| Formula | Space group | Functional | Largest spin moment on one atom [μB] |
|---|---|---|---|
| CuSiO3 | #161 | LDA+U | 0.569 |